{"formula": "AgCdSb", "sg": "F-43m", "xc": "PBEsol", "remark": "without dispersion, so weakly bound layers or chains may lie too far apart", "a [Å]": 6.550}
{"formula": "CHCHCHCHCH(a) → CHCHCCHCH(a) + H(a) step on the C49-TiSi2(021) slab terminated by Si (bulk cell with a < c < b)", "xc": "rev-vdW-DF2", "remark": "the barrier may be too low, as DFT didn't follow the whole path", "C-H bond length in the transition state (breaking bond) [Å]": 1.64, "abs(ν_imag) at the TS, rigid slab [cm^-1]": 419, "net Bader charge on the adsorbate in the activated complex [e]": -2.91, "ZPE correction to the forward barrier [eV]": -0.17}
{"formula": "NH3 adsorbed on Mo(110), with half a layer of O in threefold hollows (2×1)", "case": "coverage 0.89 per nm², intact", "xc": "vdW-DF2", "shortest bond from adsorbate N to surface Mo [Å]": 2.40}
{"formula": "Nb lattice-matched in-plane to an Os(0001) substrate", "case": "3 monolayers", "xc": "r2SCAN+rVV10", "work function, φ [eV]": 5.20, "minimum interatomic distance between the first monolayer and substrate Os [Å]": 2.86, "Bader atomic charge averaged over the first layer [e]": 0.37, "unsigned Hirshfeld spin moment per atom in the outermost layer [Bohr magnetons]": 0.00, "surface d-band center vs. EF, top layer [eV]": 0.86}
{"formula": "alpha-gallium mononitride", "case": "Ni_{i} defect, charge +2, spin 1, about C3v symmetry, nucleus: Ga with 4 N at 1.91 to 2.01 Å and 1 Ni at 2.63 Å, 2.63 Å from the atom with the most spin, mean of 3 alike", "xc": "DD-PBE0 on HSE06 geometries", "spin-up minus spin-down electron count in the atom's Voronoi cell [electrons]": -0.002}
{"formula": "a-InGaZnO4 (low density, 5.53 g/cc)", "case": "O atom (bonded to 3 In; 2.91 Å from the defect) at an O vacancy holding one H (charge +1; as H on metal; the missing O was bonded to 3 In and 1 Ga; nearest metals Ga at 1.9 Å, In at 2.2 Å, In at 2.4 Å, In at 2.6 Å and Zn at 3.3 Å)", "xc": "HSE06 on r2SCAN geometries", "remark": "such values missed their lab check; a learned potential made the glass; includes a lasting rearrangement of the glass", "nuclear quadrupole coupling constant C_Q of ¹⁷O [MHz]": 5.38}
{"formula": "columbium (Nb)", "sg": "Im-3m", "case": "H substituting for Nb in an off-center position", "xc": "RPBE + defect scattering theory", "specific residual resistivity (dilute limit) [μΩ cm per at.%]": 4.91}
{"formula": "PtAl", "sg": "P213", "case": "Cl on Al's site", "xc": "RPBE", "remark": "not checked against measurements", "formation energy above that of the most favorable Cl site, at the Pt-rich extreme where the formation energy of a native defect falls to zero [eV]": 0.00, "formation energy above that of the most favorable Cl site, at the Al-rich extreme where the formation energy of a native defect falls to zero [eV]": 2.74, "E_f − E_f,min for Cl sites at mid-range chemical potentials [eV]": 0.97}